## La2Zn3Ga4Al (P-4m2)
r2SCAN meta-GGA results
real part of the relative permittivity at 633 nm: 2.5
Im(ε) at 633 nm: 28

## Y2Pt2Au (P4/mbm)
r2SCAN meta-GGA results
real part of the relative permittivity at 633 nm: -1.9
Im(ε) at 633 nm: 12

## HfVSi (P4/nmm)
r2SCAN meta-GGA results
real part of the relative permittivity at 633 nm: 0.58
Im(ε) at 633 nm: 24

## Li7In2 (P-3m1)
r2SCAN meta-GGA results
real part of the relative permittivity at 633 nm: -10
Im(ε) at 633 nm: 4.1

## Y4Pd5Pt (C2/m)
r2SCAN meta-GGA results
real part of the relative permittivity at 633 nm: -3.1
Im(ε) at 633 nm: 14

## Pd6In2As (P-62m)
r2SCAN meta-GGA results
real part of the relative permittivity at 633 nm: -4.4
Im(ε) at 633 nm: 26

## Ta2Pt3Zn (P4/mmm)
r2SCAN meta-GGA results
real part of the relative permittivity at 633 nm: -2.6
Im(ε) at 633 nm: 27

## FeIrPt2 (Cmmm)
r2SCAN meta-GGA results
real part of the relative permittivity at 633 nm: -12
Im(ε) at 633 nm: 30

## Au2SnSb (Pmmm)
r2SCAN meta-GGA results
real part of the relative permittivity at 633 nm: -25
Im(ε) at 633 nm: 26

## BaCaBi (P4/nmm)
r²SCAN+rVV10 results
real part of the relative permittivity at 633 nm: 9.3
Im(ε) at 633 nm: 5.3

## Y5SbS5 (C2/m)
r²SCAN+rVV10 results
real part of the relative permittivity at 633 nm: 2.7
Im(ε) at 633 nm: 0.92

## Ti3Ni2Cu3 (P-62m)
r2SCAN meta-GGA results
real part of the relative permittivity at 633 nm: 0.21
Im(ε) at 633 nm: 22

## Rh2Au3Zn4 (P-3m1)
r2SCAN meta-GGA results
real part of the relative permittivity at 633 nm: -7.3
Im(ε) at 633 nm: 13

## MnFe3Co4 (Im-3m)
r2SCAN meta-GGA results
real part of the relative permittivity at 633 nm: -0.06
Im(ε) at 633 nm: 23

## MgAgGa14 (P4/mmm)
r2SCAN meta-GGA results
real part of the relative permittivity at 633 nm: -55
Im(ε) at 633 nm: 21

## LaAg2Sn2 (C2/m)
r2SCAN meta-GGA results
real part of the relative permittivity at 633 nm: 0.51
Im(ε) at 633 nm: 22

## LaAl3 (P63/mmc)
r2SCAN meta-GGA results
real part of the relative permittivity at 633 nm: -11
Im(ε) at 633 nm: 25

## MgMnB4 (Cmmm)
r2SCAN meta-GGA results
real part of the relative permittivity at 633 nm: 13
Im(ε) at 633 nm: 18

## Er5Si3 (P63/mcm)
r2SCAN meta-GGA results
real part of the relative permittivity at 633 nm: 3.6
Im(ε) at 633 nm: 19

## HfIrPtZn (F-43m)
r2SCAN meta-GGA results
real part of the relative permittivity at 633 nm: -4.2
Im(ε) at 633 nm: 12

## YAg8 (I4/mmm)
r2SCAN meta-GGA results
real part of the relative permittivity at 633 nm: -15
Im(ε) at 633 nm: 8.1

## Sc2Zn3Al3 (Pmmm)
r2SCAN meta-GGA results
real part of the relative permittivity at 633 nm: 0.68
Im(ε) at 633 nm: 21

## Sc2GaB2 (Cmmm)
r2SCAN meta-GGA results
real part of the relative permittivity at 633 nm: 5.3
Im(ε) at 633 nm: 13

## AuGeTe (P21/c)
r²SCAN+rVV10 results
real part of the relative permittivity at 633 nm: 7.0
Im(ε) at 633 nm: 18